Task: estimate the transition-state theory on r²SCAN+rVV10 (no better than guessing on published processes) result for the initial uptake of WCl5 after the inhibitor acetylacetone (enol) (100 Pa; a layer with a one-molecule gap in each cell wherever it stays) on bare W(110) surface versus an amorphous Si₃N₄ surface with 4.3 NH₂ per nm² and 4.3 NH per nm² (precursor at 10 Pa) (remark: this method missed its lab check on sticking probabilities; first steps on ideal surfaces, not a film's selectivity; one patch of a glass that a learned potential made; the slab has a lower form; this approach missed its lab check on selectivity; uptake on W(110) may be too high).
Answer: log10 uptake rate on W(110) minus log10 uptake rate on Si₃N₄ at 250 °C 0.0, log10 uptake rate on W(110) minus log10 uptake rate on Si₃N₄ at 400 °C 0.0 and log10 uptake rate on W(110) minus log10 uptake rate on Si₃N₄ at 550 °C 7.9